First-principles data

r2SCAN with semicore states run on a-InGaZnO₄ model prepared by cooling at 270 K/ps, Ga atom (bonded to 5 O at 1.88 to 2.00 Å), melt-quench model no. 7, without defects (remark: such values missed their lab check; a learned potential made the glass; the sign means little, as η is near 1) finished: ⁷¹Ga QCC (C_Q) = 18.5 MHz
optB88-vdW//r2SCAN+rVV10 run on amorphous SiO₂ surface bearing 4.1 OH groups per nm², (1-ethyl-1,4-cyclohexadiene)(ethylbenzene)ruthenium adsorbed on a full inhibitor layer of trimethoxy(propyl)silane (bound by Si(nPr)(OMe)3 + H* → SiC5H13O2* + CH4O; 2.8 per nm²), less one molecule per cell,, supercell area of 1.45 nm² (remark: not checked against measurements; one patch of a glass that a learned potential made; the slab has a lower form) finished: energy change on adsorption of the intact molecule (negative if bound) = -1.34 eV